Formula, Space group, Functional, Calculated width of the largest electronic gap close to E_F [eV], Calculated HOMO-LUMO energy gap ΔE_HL [eV], expt.
zinc-blende CdSe, F-43m, TPSSh, 1.357, 1.357, "band gap 1.7 eV (sphalerite, 300 K, direct)"